DFT results

compound & space group & theory & absorption of a small sphere in water (400 to 700 nm) [μm²/μm³] & absorption of a small sphere in water (700 to 1350 nm) [μm²/μm³] \\
\hline
Bi5MnCe3 & P63/mcm & r²SCAN+rVV10 & 14 & 5.1 \\
Ag4AuZn5 & P4/mmm & r2SCAN meta-GGA & 22 & 0.63 \\
PtNiSi2 & P21/m & r2SCAN meta-GGA & 12 & 7.3 \\
TaZr2Mg & Pmmm & r2SCAN meta-GGA & 15 & 4.4 \\
Ga2Pt2Na & P4/mbm & r2SCAN meta-GGA & 20 & 8.1 \\
Au3Pd4Zr & I4/mmm & r2SCAN meta-GGA & 12 & 4.0 \\
Bi3Zr4 & I-43d & r2SCAN meta-GGA & 15 & 6.6 \\
Ni7Sb3 & C2/m & r2SCAN meta-GGA & 19 & 4.7 \\
Ga3AuHf4 & Pmm2 & r2SCAN meta-GGA & 19 & 6.7 \\
Zn2ScCa & P4/mmm & r2SCAN meta-GGA & 21 & 7.6 \\
Ba2Au2Ga & C2/m & r2SCAN meta-GGA & 38 & 6.6 \\
Zn11PtY & C2/m & r2SCAN meta-GGA & 14 & 3.8 \\
Cu3Pd9La & C2/m & r2SCAN meta-GGA & 15 & 5.2 \\
FeZn2Ga & I4/mmm & r2SCAN meta-GGA & 8.2 & 3.3 \\
IrV2Nb & P42/mmc & r2SCAN meta-GGA & 9.7 & 2.8 \\
Eu4AsSe3 & I4/mmm & r²SCAN+rVV10 & 7.5 & 5.0 \\
beta-WB & Cmcm & r2SCAN meta-GGA & 14 & 4.0 \\
MnBaGe & P4/nmm & r2SCAN meta-GGA & 14 & 3.6 \\
ZrPd2Zn3 & P4mm & r2SCAN meta-GGA & 24 & 4.6 \\
PtTeS & P3m1 & r²SCAN+rVV10 & 11 & 3.6 \\
Ga16Co3Sm4 & P4/mmm & r2SCAN meta-GGA & 9.6 & 3.4 \\
Ta2WMo6 & C2/m & r2SCAN meta-GGA & 10 & 3.9 \\
Lu5Ge3O & P63/mcm & r2SCAN meta-GGA & 13 & 5.8 \\
Pd6Au5In & Immm & r2SCAN meta-GGA & 20 & 5.0 \\
GaCuPt6 & P4/mmm & r2SCAN meta-GGA & 14 & 3.9 \\
Zr2Co21B6 & Fm-3m & r2SCAN meta-GGA & 13 & 4.4 \\
Zn8Ag3La3 & Immm & r2SCAN meta-GGA & 20 & 4.4 \\
PdCo2Se4 & Fd-3m & r2SCAN meta-GGA & 16 & 7.1 \\
BaLaAuSi3 & Fmmm & r2SCAN meta-GGA & 13 & 6.2 \\
InAu2GeTe4 & I-4 & r²SCAN+rVV10 & 12 & 4.4 \\
In3Au3CuPd2 & P-62m & r2SCAN meta-GGA & 23 & 2.2 \\
CuIrLaCa & Amm2 & r2SCAN meta-GGA & 15 & 5.6 \\